Simulation summary

Al2Lu (space group Fd-3m, No. 227), atomic site-swapping disorder, long-range order parameter 0.01, where 1 is ordered and 0 random
functional: GGA-PBEsol
remark: the lattice partly rebuilt itself on relaxing; a cell changed shape, which a film might not allow
shortest distance from Lu to the nearest Lu: 2.99 Å
shortest distance from Lu to the nearest Al: 2.75 Å
shortest distance from Al to the nearest Al: 2.51 Å